r2SCAN+rVV10//rev-vdW-DF2 run on layer of adsorbed COD on the Ru(0001) slab, 1.59 nm² cell, cod: 1,5-cyclooctadiene (remark: not checked against measurements; a forced packing, past saturation) finished: coverage-averaged adsorption energy at 3.8/nm², per adsorbate, negative when stable = -1.52 eV, coverage-averaged adsorption energy at 4.4/nm², per adsorbate, negative when stable = -0.67 eV
ωB97X-D3(BJ) run on gaseous BrNO, name: nitrosyl bromide finished: harmonic wavenumber of normal mode 1 of 3 in order of increasing frequency = 295 1/cm, harmonic wavenumber of normal mode 2 of 3 in order of increasing frequency = 593 1/cm, harmonic wavenumber of normal mode 3 of 3 in order of increasing frequency = 1927 1/cm
rev-vdW-DF2 run on atomic P adsorbed on Ir(111) finished: shortest P-Ir distance (adsorbate P, surface Ir) = 2.30 Å
r2SCAN+rVV10//rev-vdW-DF2 run on detachment of CH3 from surface-bound W(CH3), with both CH3 and W staying adsorbed, on W(110) (remark: this method puts whole depositions too far uphill) finished: energy change of the surface reaction, each species adsorbed on its own = -0.42 eV
optB86b-vdW on r2SCAN geometries run on TaC (Fm-3m, cubic), Ru diffusion by exchange with a vacancy, substitutional on the C site, paired with V_C (remark: not checked against measurements; activation energies built on it missed their lab check) finished: E_m (3D) = 2.73 eV, highest saddle-point energy for solute jumps, relative to the most stable solute–vacancy pair = 1.56 eV
HSE06 run on diamond cubic Si (Fd-3m), interstitial Y, charge +1, spin 1, about C3v symmetry, nucleus: Si with 4 Si at 2.34 to 2.54 Å and 1 Y at 2.82 Å, 2.82 Å from the atom with the most spin, mean of 3 alike (remark: the ground state is unsure; the isotropic part lacks core polarization) finished: ²⁹Si a_iso = 2.07 MHz, anisotropic ²⁹Si hyperfine constant b (A∥ = a + 2b) = -1.97 MHz
PBEsol ΔSCF on r2SCAN+rVV10 geometries run on clean (-111)-oriented monoclinic ZrO2 surface, C atom (bonded to O and 2 C, and to O of the surface) of intact adsorbed hexafluoroacetylacetone (enol), surface coverage 0.75 nm⁻² (remark: not checked against measurements; at best metastable, as a reacted form is lower) finished: BE(C 1s) minus that of C bonded to O and 2 C in H(hfac) gas with non-H neighbors at 1.31, 1.36 and 1.52 Å = -0.57 eV
r2SCAN+rVV10 run on h-BN-like GaN with 33.3% Y substitution on the cation sublattice, layers constrained to be planar, ε_xx = ε_yy = -2% referred to the wurtzite phase's (0001) plane, one SQS realization, Ga32Y16N48 finished: effective coordination number of gallium = 3.2, average first-shell bond length of Ga = 1.872 Å, effective coordination number of yttrium = 4.1, average first-shell bond length of Y = 2.213 Å, effective coordination number of nitrogen = 2.8, average first-shell bond length of N = 1.919 Å
RPBE run on fcc Cu(111) / 7 atomic planes of N-terminated WC-type TaN(0001) / fcc Cu(111) junction, bottom/middle/top, surface cell ratio 4:3:4, ε_max = 0.4%, in-plane rotation of close-packed rows between adjacent crystals 30° (lower interface), 30° (upper interface), twin-related leads (remark: the same calculation in r2SCAN missed its lab check; an idealized interface) finished: work of adhesion W_ad of the interface between TaN and the top Cu layer = 1.20 J m⁻²
vdW-DF2 run on BH3 on the bare molybdenum (110) surface, molecular adsorption, coverage 0.89 nm⁻² (remark: the same calculation in r2SCAN+rVV10 missed its lab check; counts from the monomer, though the vapour can be largely dimers) finished: adsorption energy E_ads (negative = exothermic) = -2.02 eV
rev-vdW-DF2 run on MoI2* dissociation to MoI* and I* on the Mo/N termination of β-Mo2N(001) (remark: this method missed its lab check; the program warned about an electronic state) finished: forward activation barrier from the adsorbed reactant = 0.07 eV
PBEsol run on L21 Pd2ZrAl (remark: not checked against measurements; the lattice has imaginary phonons at 295 K in one or more functionals) finished: areal ballistic conductance for transport normal to the (001) plane = 0.615 ×10¹⁵ S/m², areal ballistic conductance for transport normal to the (110) plane = 0.683 ×10¹⁵ S/m², areal ballistic conductance for transport normal to the (111) plane = 0.736 ×10¹⁵ S/m², orientation-averaged ballistic conductance per unit area = 0.687 ×10¹⁵ S/m²
ωB97M-V//ωB97X-D3(BJ) run on gaseous Cr(PF3)2, name: bis(trifluorophosphine)chromium finished: Cr 4s character of the excess-electron orbital in the relaxed anion = 58 %, P 3s character of the excess-electron orbital in the relaxed anion = 9 %, Cr 3d character of the excess-electron orbital in the relaxed anion = 9 %, P 3p character of the excess-electron orbital in the relaxed anion = 8 %, portion of the geometry-optimised anion's extra-electron orbital falling outside the shells occupied in the free atoms = 14 %, RMS radius of the excess-electron orbital in the relaxed anion = 2.2 Å
RPBE on rescaled r2SCAN geometries run on Ta (Im-3m, cubic), free-standing (111) nanofilm (thickness 1.15 nm), 12-atomic-layer-thick film (remark: functionals differ widely on its moments) finished: largest local magnetic moment on any atom = 0.00 Bohr magnetons
r2SCAN-D4/SMD//B3LYP-D4 with 12 explicit outer waters run on the aqueous equilibrium [TiCl5(H2O)]⁻ + Cl⁻ ⇌ [TiCl6]²⁻ + H2O (remark: the same calculation in ωB97M-V/SMD missed its lab check; the method's mean absolute error on like measurements is 1.9 log units) finished: base-10 logarithm of the binding constant K at 25 °C = -6.3
r2SCAN run on N dangling bond bonded to two Si and one Ga, close to the interface of Si3N4 on polar Al0.25Ga0.75N faces, 1.5 Å into the amorphous Si3N4 from interface 1, the metal face, (0001), of Al0.25Ga0.75N against Si3N4, total charge +1, reaction: N-H + H on an anion → bare N + H2 (remark: one path at one site in one model; more than one step, with one saddle converged; only H's modes are counted; not checked against measurements) finished: zero-point energy contribution to the forward reaction barrier for hydrogen (¹H) = -0.303 eV, zero-point energy correction to the forward activation energy, with deuterium = -0.214 eV, ZPE correction to the reverse activation energy (H) = -0.110 eV, zero-point vibrational energy correction to the reverse activation barrier, deuterium isotope = -0.078 eV, reaction ZPE change, products minus reactants, with ¹H = -0.193 eV, ZPE correction to the reaction energy (D) = -0.136 eV
r2SCAN-D4//ωB97X-D3(BJ) run on gas-phase oxygen transfer MoCp2 + N2O → MoOCp2 + N2 (remark: the same calculation in ωB97M-V missed its lab check on activation energies) finished: ΔH‡ (298 K, triplet path, vs. separated reactants) = -5.7 kJ mol⁻¹
r2SCAN run on a-InGaZnO (In:Ga:Zn = 1:1:4), O atom (bonded to 1 In and 3 Zn; 2.68 Å from the defect) at interstitial H (charge +1; as a hydroxyl; nearest metals Zn at 2.5 Å, Zn at 2.5 Å, In at 2.6 Å, Zn at 2.7 Å and In at 2.7 Å) (remark: such values missed their lab check; a learned potential made the glass; includes a lasting rearrangement of the glass) finished: ¹⁷O quadrupole coupling C_Q (eQV_zz/h) = 2.25 MHz, electric field gradient asymmetry parameter = 0.18
r2SCAN-D4//ωB97X-D3(BJ) run on gas-phase dissociation ZnEt(NH2) → Zn(NH2) + C2H5 (remark: not checked against measurements) finished: energy required to break the bond at T = 0 K = 2.73 eV
LDA run on a parallel bilayer of HfSe2 on GaSe midway between AbbA BcA and AbbA CaB stacking, sites lettered from the bottom, anions in capitals, strained to a common lattice (remark: not checked against measurements) finished: ΔE relative to the AbbA BcA configuration = 24.02 meV per unit cell, van der Waals gap (distance between facing atomic planes) = 3.140 Å, ΔV (top vacuum − bottom vacuum) = -61.1 mV
PBEsol ΔSCF on r2SCAN+rVV10 geometries run on hydroxylated MgO(111), with 13.1 bridging OH per nm², surface O atom (bonded to H and 3 Mg, and to Al of the adsorbate; donating an H bond to O; 0.3 Å above the adsorbate-free surface's top heavy atom) beside intact adsorbed AlMe3, coverage 1.09 per nm² (remark: its lab check passed, but had no case like this) finished: O 1s binding energy (referenced to the vacuum level of the adsorbate-free surface, calibrated to one measured line) = 534.73 eV, O 1s binding energy shift relative to the substrate peak = 2.37 eV
CCSD(T)//ωB97X-D3(BJ) run on gas-phase dissociative electron attachment e⁻ + Ru(allyl)(CO) → Ru(CO)⁻ + allyl (remark: not checked against measurements; some of this molecule's thresholds have a large triples correction; spin-contaminated) finished: 0 K thermochemical threshold energy = 1.68 eV
PBEsol run on tetragonal (P42/nmc) ZrO2 with Tb on 6.25% of the cation sites and compensating vacancies on 1.56% of the O sites, stress-free, one quasi-random Zr30Tb2O63 cell (remark: not checked against measurements) finished: pseudocubic lattice parameter, shortest axis = 5.087 Å, middle pseudocubic lattice parameter = 5.095 Å, longest pseudocubic lattice parameter = 5.162 Å
harmonic transition-state theory on r2SCAN+rVV10//rev-vdW-DF2 run on the reaction CH3NH2* → CH3NH* + H* on Co/Si-terminated CoSi2(110) (remark: the same calculation in rev-vdW-DF2 missed its lab check on barriers) finished: log10(k_f/s⁻¹) at 200 °C = 5.5, log10(k_f/s⁻¹) at 300 °C = 6.7, log10(k_f/s⁻¹) at 400 °C = 7.6, log10 k_b (s⁻¹ per site, unit coverages) at 300 °C = 1.7, log10 of the reaction probability per incident gas molecule at 300 °C = -0.1